Q: What does RPBE on r²SCAN+rVV10 geometries give for lone manganese atom on a free-standing one-layer h-BN membrane with a 21.8° pentagon/heptagon tilt grain boundary of the N-N bonded type (remark: not checked against measurements)?
A: The out-of-plane migration barrier through the layer, starting at the deepest site is 2.16 eV.

Task: estimate the harmonic transition-state theory on optB88-vdW//rev-vdW-DF2 result for the reaction Mo(C6H6)2* → Mo(cyclo[CCHCHCHCHCH])(C6H6)* + H* on Mo/N-terminated β-Mo2N(001) (remark: the same calculation in rev-vdW-DF2 missed its lab check on barriers).
Answer: log10 kf(200 °C) in s⁻¹ 10.9, log10 kf(300 °C) in s⁻¹ 11.3, log10 kf(400 °C) in s⁻¹ 11.6, log10 of the reverse rate coefficient in s⁻¹ per surface site at 300 °C, for unit coverages of the reacting species -15.4 and base-10 logarithm of the reactive sticking coefficient at 300 °C 0.0

Q: What does ωB97M-V/C-PCM//B3LYP-D4 give for the aqueous cleavage of the Si-O bond of Si(OH)2F-OSi(OH)3 (a cluster model of SiO2) by water (helped by H2PO4⁻) (3 further explicit waters, etchant at 1 mol/L, associative path) (remark: this method missed its lab check)?
A: The Gibbs free energy of the product complex relative to the separated reactants at 25 °C is -9.9 kJ mol⁻¹.

Q: What does ωB97X-D3(BJ) give for gaseous Ga(CH2SiMe3)Cl2⁺ (doublet, cation of: dichloro(trimethylsilylmethyl)gallium)?
A: The ZPE correction is 3.801 eV.